When Al_1 on clean ZrN(100) is calculated with rev-vdW-DF2 (remark: the same calculation in r2SCAN+rVV10 missed its lab check on metal adatoms; the program warned about an electronic state), the adsorption energy from the free atom (negative if bound) is -3.096 eV.
When a single Cu adatom on Al(111) with Sn in a quarter of its top layer is calculated with r2SCAN+rVV10 (remark: this method missed its lab check on metal adatoms; the adatom is metastable, as it's lower once it enters or rearranges the surface; the added element's arrangement is assumed), the adsorption energy from the free atom (negative if bound) is -3.347 eV.
We ran HSE06+D3(BJ)//r2SCAN+rVV10 on a single Ga atom adsorbed on the Cl-passivated Si(100)-2×1 surface with one Cl per dimer atom (remark: the same calculation in r2SCAN+rVV10 missed its lab check on metal adatoms; D3's coefficients switch near this geometry; may depend on the cell and k-mesh) and found that its adsorption energy from the free atom (negative if bound) is -1.831 eV.
We ran RPBE on one adsorbed Zn atom on an Mo(100) substrate (remark: the same calculation in r2SCAN+rVV10 missed its lab check on metal adatoms) and found that its adsorption energy from the free atom (negative if bound) is -1.515 eV.
We ran r2SCAN+rVV10 on an isolated In atom adsorbed on bare α-SiO₂(0001) terminated by Si–O–Si siloxane bridges (remark: this method missed its lab check on metal adatoms) and found that its adsorption energy from the free atom (negative if bound) is -0.289 eV.
We ran r2SCAN+rVV10 on one Ta adatom on the Ir(111) surface biaxially compressed by 1.5% (remark: this method missed its lab check on metal adatoms) and found that its adsorption energy from the free atom (negative if bound) is -8.130 eV.
When a single V adatom on monolayer MoTe2 is calculated with HSE06+D3(BJ)//r2SCAN+rVV10 (remark: the same calculation in r2SCAN+rVV10 missed its lab check on metal adatoms), the adsorption energy from the free atom (negative if bound) is -1.781 eV.
When one adsorbed Na atom on an Ag(111) substrate is calculated with r2SCAN+rVV10 (remark: this method missed its lab check on metal adatoms), the adsorption energy from the free atom (negative if bound) is -1.958 eV.
We ran RPBE on Au_1 on clean NiAl(110) (remark: the same calculation in r2SCAN+rVV10 missed its lab check on metal adatoms) and found that its adsorption energy from the free atom (negative if bound) is -2.603 eV.
When one Pb atom adsorbed on O-covered TiN(111) (1 ML O at the positions of the next N plane) is calculated with RPBE (remark: the same calculation in r2SCAN+rVV10 missed its lab check on metal adatoms; an idealized termination), the adsorption energy from the free atom (negative if bound) is -2.125 eV.
We ran RPBE on one adsorbed Zr atom on an Ti(0001) substrate (remark: the same calculation in r2SCAN+rVV10 missed its lab check on metal adatoms) and found that its adsorption energy from the free atom (negative if bound) is -4.985 eV.